First-principles data

r2SCAN gives Al₈NP₇ (P4̄m2) (under 6 GPa pressure) a ΔV/V0 of -5.300 %.
r2SCAN predicts that Y₃PdAg₂ (P4/mmm) (under 1 GPa pressure) has a ΔV/V0 of -1.219 %.
r2SCAN gives ScInAlN3 (P3m1) (at 4 GPa) a ΔV/V0 of -1.730 %.
r2SCAN gives MgAs₂ (I4₁22) (under 1 GPa pressure) a ΔV/V0 of -2.226 %.
HSE06 predicts that bct Si (I4/mmm) (under 6 GPa pressure) has a ΔV/V0 of -5.729 %.
r2SCAN predicts that K₃ClBr₂ (P3̄m1) (under 2 GPa pressure) has a ΔV/V0 of -8.981 %.
PBEsol gives Ti₂PtPdGa₂ (P6̄m2) (under 4 GPa pressure) a ΔV/V0 of -2.306 %.
r2SCAN gives Bi2VSbO8 (I-4) (at 20 GPa) a ΔV/V0 of -11.09 %.
r2SCAN gives YV₂Ga₂ (I4/mmm) (under 10 GPa pressure) a ΔV/V0 of -7.223 %.
HSE06+D3 predicts that GaPSe₄ (P4̄2c) (under 1 GPa pressure) has a ΔV/V0 of -6.635 %.
r2SCAN gives ZrSiC2 (P3m1) (at 10 GPa) a ΔV/V0 of -5.321 %.
r2SCAN predicts that NiAs-type AlP (under 4 GPa pressure) has a ΔV/V0 of -3.227 %.
r2SCAN+D3(BJ) predicts that HfSSe (P3m1) (under 2 GPa pressure) has a ΔV/V0 of -5.187 %.
r2SCAN predicts that ScInN₂ (R3̄m) (under 6 GPa pressure) has a ΔV/V0 of -2.796 %.
r2SCAN gives Sn₆STe₅ (P3̄m1) (under 1 GPa pressure) a ΔV/V0 of -2.097 %.
r2SCAN gives Pt5Au (P4/mmm) (at 5 GPa) a ΔV/V0 of -1.918 %.